{"compound": "InGaZnO4 quenched into the amorphous state at 3 K ps⁻¹", "system": "H atom (of a hydroxyl; nearest O at 1.001 and 1.71 Å; its O has Ga at 2.04 Å (which has 5 O), Zn at 2.16 Å (5 O), In at 2.18 Å (6 O)) at interstitial H (charge +1; as a hydroxyl; nearest metals Zn at 2.3 Å, Ga at 2.4 Å, Zn at 2.4 Å, In at 2.6 Å and Zn at 2.7 Å)", "method": "LAK on r²SCAN geometries", "remark": "such values missed their lab check, which had only other elements; a learned potential made the glass", "nuclear quadrupole coupling constant C_Q of ²H [MHz]": 0.187, "electric field gradient asymmetry parameter": 0.03}